DFT results

| Compound | Symmetry | System | Method | Remark | Result |
|---|---|---|---|---|---|
| β-Si3N4 | P63/m | interstitial Rh, charge -2, spin 1/2, about C3h symmetry | DD-PBE0 on HSE06 geometries | this charge is never the stable one | net spin on all the N atoms 0.49 electrons; net spin on all the Rh atoms 0.26 electrons; net spin on all the Si atoms 0.25 electrons |
| diamond cubic Si | - | N–S defect pair (N$_{i}$–S$_{Si}$), charge state 0, total spin 1/2, point group approx. Cs | r2SCAN on HSE06 geometries | the cell is far too small for this state | net spin on all the N atoms 0.00 electrons; net spin on all the S atoms 0.04 electrons; net spin on all the Si atoms 0.96 electrons |